Calculated properties

CdHgZnTe3 in P3m1 was studied in SCAN (remark: doubtful: it includes the strain energy of another functional's geometry), where its formation energy per atom equals -0.37 eV atom⁻¹.

Within DFT-PBE, C₃Mo₃Ni in Cmcm is found to have a formation energy per atom of 0.20 eV atom⁻¹.

Within DFT-PBEsol, FeMgO₂ in P4/mmm (remark: doubtful: it includes the strain energy of another functional's geometry) is found to have a formation energy per atom of -1.66 eV atom⁻¹.

AuGaSeTe in P4/mmm was studied in DFT-PBE, where its formation energy per atom equals -0.18 eV atom⁻¹.

Within DFT-PBE, AsB₃NP in P3m1 is found to have a formation energy per atom of -0.02 eV atom⁻¹.

CoPtW₂ in Pmm2 was studied in DFT-PBEsol, where its formation energy per atom equals -0.10 eV atom⁻¹.

Within SCAN, La₃LuO₆ in R3̄ (remark: doubtful: it includes the strain energy of another functional's geometry) is found to have a formation energy per atom of -3.87 eV atom⁻¹.

Within PBEsol+D3(BJ), AlAs₆In₅ in P3m1 is found to have a formation energy per atom of -0.17 eV atom⁻¹.

N₇Sc₄Y₃ in C2/m was studied in DFT (LDA) (remark: doubtful: it includes the strain energy of another functional's geometry), where its formation energy per atom equals -2.40 eV atom⁻¹.

Sc2YAlN4 in Cm was studied in PET-OMat-S (machine-learned potential), where its formation energy per atom equals -1.61 eV atom⁻¹.

Within PET-OMat-S (machine-learned potential), ordered CdTe₀.₅S₀.₅ in Cm is found to have a formation energy per atom of -0.54 eV atom⁻¹.

BiLa₂Sb in R3̄m was studied in PET-OMat-S (machine-learned potential), where its formation energy per atom equals -1.15 eV atom⁻¹.

Experiment gives FeO4V (P-1) a formation enthalpy of -2.0072 eV/atom (298 K). FeO₄V-II was studied in DFT-r2SCAN (remark: doubtful: it includes the strain energy of another functional's geometry), where its formation energy per atom equals -2.13 eV atom⁻¹.

Within DFT-r2SCAN, Ta3C2 in P63/mmc is found to have a formation energy per atom of -0.44 eV atom⁻¹.

Within PET-MAD-S 1.6 (machine-learned potential), Mg3SbH3 in Pm-3m is found to have a formation energy per atom of 0.22 eV atom⁻¹.

ordered PbHgS₁.₇₅Se₀.₂₅ in Cm was studied in DFT-PBEsol, where its formation energy per atom equals -0.24 eV atom⁻¹.

V2PBr in Amm2 was studied in DFT-r2SCAN (remark: doubtful: it includes the strain energy of another functional's geometry), where its formation energy per atom equals -0.71 eV atom⁻¹.

Within MACE-MPA-0 (machine-learned potential), B₄MnNb in Pmmm is found to have a formation energy per atom of -0.49 eV atom⁻¹.

Within DFT-PBEsol, NaClF2 in R-3m is found to have a formation energy per atom of -1.53 eV atom⁻¹.

Within PBE+U, Cr₃KNbO₉ in Pmn2₁ is found to have a formation energy per atom of -2.28 eV atom⁻¹.

Within PBE+U, Co₅Ge₄Na₂O₁₄ in P1̄ is found to have a formation energy per atom of -1.78 eV atom⁻¹.

TiSnAs2Se2 in Imm2 was studied in MACE-MPA-0 (machine-learned potential), where its formation energy per atom equals -0.43 eV atom⁻¹.

ordered HgSe₀.₂Te₀.₈ in R3m was studied in DFT-PBEsol, where its formation energy per atom equals -0.13 eV atom⁻¹.

Within DFT (LDA), ordered Sn₀.₂₅Ge₀.₁₂₅Si₀.₆₂₅ in Pm is found to have a formation energy per atom of 0.13 eV atom⁻¹.